DFT results

Calculations on Sr2CoMoO6 (#12) with r2SCAN+U yield a formation energy relative to the convex hull of 0.0 meV atom⁻¹ and a crystal density of 5.71 g/cm^3. Calculations on Ba2AuAl4Si3 (P-4m2) with r²SCAN yield a N(E_F) of 0.27 per eV per atom. Calculations on RbCoHfS3 (#11) with r²SCAN yield a density of states effective mass for electrons of 0.99 m0, an effective density of states in the conduction band at room temperature of 2.5e+19 cm⁻³, an energy of the next same-spin conduction band above the lowest conduction band of 0.29 eV, a hole effective mass of 4.4 m0, a DOS effective mass m*_DOS (holes) of 7.4 m0 and a N_v at room temperature of 5.1e+20 cm⁻³. With r²SCAN, we obtain for SrPt2Sb2 (#11) a V/N of 23.4 Å^3/atom.